Formula & Space group & Case & Method & Remark & Result \\
\hline
CaLaRhPt & Amm2 & on the lattice of CaLaRhNi & PBEsol & without LO-TO splitting & highest-frequency Γ mode without LO–TO splitting 205 1/cm \\
Ti$_{2}$AgAl$_{8}$ & #123 & - & EAM (force field) & without LO-TO splitting & highest-frequency Γ mode without LO–TO splitting 292 1/cm \\
LaCuP & #194 & at the lattice parameters of LaRhP & r2SCAN & doubtful: the average over energy may be far from the value at the Fermi level itself, and can even change the other way & DOS within ~0.2 eV of E$_{F}$ 0.758 states/eV per atom \\
CGeSi$_{6}$ & #160 & - & GFN1-xTB (tight binding) & - & DOS within ~0.2 eV of E$_{F}$ 0.430 states/eV per atom \\